Calculated properties

1. 2H-moly disulfide (P6_3/mmc), H_i–C_S complex, 2H phase, experimental lattice constants, charge state -1, C_3v symmetry: DFT-r2SCAN length of the defect's H-C bond 1.091 angstrom, net spin magnetic moment 0 μ_B
2. 4H-carborundum (P6_3mc), H_i, 4H structure, net charge +1, Cs-symmetric geometry: RPBE at r2SCAN's lattice length of the defect's H-C bond 1.124 angstrom
3. C (carbon) (Fd-3m), H_i–Mg_C complex, net charge +1, Cs with pseudo-C3v symmetry: RPBE at r2SCAN's lattice length of the defect's H-C bond 1.018 angstrom
4. sapphire (aluminum(III) oxide), H_i–C_O complex, C1 geometry, q = 0: DFT-r2SCAN length of the defect's H-C bond 1.084 angstrom, net spin magnetic moment 1 μ_B
5. zinc-blende InP (F-43m), C on P's site next to interstitial H, charge 0, C3v symmetry: HSE06 at r2SCAN's lattice H-C bond distance at the defect in the 64-site cell with one k-point 1.106 angstrom